DFT results

compound & symmetry & system & method & remark & result & experiment \\
\hline
Al$_6$Nb$_3$Sc$_4$Zr & P6mm, No. 183 & - & r2SCAN meta-GGA & - & mean atomic volume 18.6 Å³ per atom & - \\
B$_2$Mn$_2$Si & Cmmm, No. 65 & - & r2SCAN meta-GGA & - & maximum local moment m$_{max}$ 2.34 μ_B; spontaneous magnetization 0.00 T; modulus of the electron spin polarization P(E$_F$) 0.00 %; energy gain of the FM state over the most stable alternative spin configuration -185 meV per magnetic atom & - \\
CuTaS2 & P-3m1 & (0001) surface, slab: large & r2SCAN meta-GGA & - & r²SCAN adsorption energy of OH 1.45 eV & - \\
Ag2BiCl2F3 & P-1 & - & HSE06 hybrid DFT & - & magnetization M 0.00 Bohr magnetons per atom & - \\
Bi$_6$LaN$_8$O$_{32}$Ru & Cm, No. 8 & - & r2SCAN+rVV10 & - & calculated E$_{gap}$ 1.13 eV & - \\
Be$_4$HgS$_5$ & I$\bar{4}$, No. 82 & - & r2SCAN+rVV10 & - & elastic shear modulus 52 GPa; modulus of elasticity in tension 131 GPa & - \\
In$_2$SbTe & P4/mmm, No. 123 & neutral vacant tellurium site (Va$_{\mathrm{Te}}$) & r2SCAN+rVV10 & - & M$_{tot}$(with vacancy) − M$_{tot}$(pristine) 0.00 μ_B & - \\
Mn$_2$Mo$_3$N$_8$Ni$_3$ & Cm, No. 8 & - & r2SCAN meta-GGA & - & mean atomic volume 9.4 Å³ per atom & - \\
In$_7$Pd$_6$Rh$_2$Zn & Fd$\bar{3}$m, No. 227 & - & r2SCAN+rVV10 & - & mean atomic volume 16.6 Å³ per atom & - \\
Be$_3$MgS$_4$ & I$\bar{4}$2m, No. 121 & - & r2SCAN meta-GGA & - & electron effective mass 0.43 m0 & - \\
Cl$_6$Na$_2$V & P$\bar{3}$, No. 147 & - & r2SCAN+rVV10 & - & mass per unit volume 2.36 g/cc; E$_{hull}$ (compound itself excluded from the hull) 31 meV per atom; cohesive energy 3.42 eV per atom & - \\
LuSiO3 & P41212 & - & r2SCAN meta-GGA & - & calculated E$_{gap}$ 4.68 eV & - \\
K3Co5O10 & C2221 & - & r2SCAN+U+rVV10 & - & mass per unit volume 4.46 g/cc; E$_{hull}$ (compound itself excluded from the hull) -6 meV per atom & - \\
Cu$_2$Mg$_{10}$Te$_{24}$Zn$_{13}$ & Pm, No. 6 & - & r2SCAN meta-GGA & - & formation energy from the elements -0.71 eV per atom & - \\
monoclinic gallium sesquioxide & - & - & r2SCAN meta-GGA & - & bulk modulus B 182 GPa & bulk modulus 185 GPa (β, single crystal) \\
O$_4$SrTa$_2$ & Pmmn, No. 59 & - & r2SCAN meta-GGA & - & bulk modulus B 168 GPa & - \\
Ti2TaW2C5 & R-3m & - & r2SCAN meta-GGA & - & formation energy from the elements -0.54 eV per atom & - \\
Cd$_{31}$Te$_{32}$ & P$\bar{4}$3m, No. 215 & NM calculation & r2SCAN meta-GGA & - & mass per unit volume 5.66 g/cc; cohesive energy 2.21 eV per atom; total density of states (TDOS) at E$_F$ 0.296 per eV per atom & - \\
FGaO & Pmmn, No. 59 & - & r2SCAN+rVV10 & - & elastic shear modulus 56 GPa; modulus of elasticity in tension 136 GPa & - \\
Ba3MgCdSb2Te2 & R3m & - & r2SCAN+rVV10 & - & magnetization M 0.00 Bohr magnetons per atom & - \\
AsCdIZn & Pna2$_1$, No. 33 & - & r2SCANh & - & formation energy from the elements -0.44 eV per atom & - \\
GeSc$_4$Se$_2$ & Cmcm, No. 63 & - & r2SCAN meta-GGA & the magnetic order is undecided & magnetization M 0.08 Bohr magnetons per atom & - \\
Os$_5$Si$_4$ & R$\bar{3}$m, No. 166 & - & r2SCAN meta-GGA & - & bulk modulus B 274 GPa & - \\
As$_7$In$_8$P & F$\bar{4}$3m, No. 216 & - & r2SCAN+rVV10 & - & mass per unit volume 5.51 g/cc; E$_{hull}$ (compound itself excluded from the hull) 2 meV per atom; cohesive energy 3.24 eV per atom & - \\